r²SCAN+SOC predicts that the (110) surface of TiV2Ir [Ama2] (3.9 Å film) has a density of states within about 0.2 eV of the Fermi level of 1.150 states/eV per atom.

AK13 gives monoclinic FeB2O4 [C2/c, No. 15] (remark: not the ground state) a largest spin moment on one atom of 3.702 μB.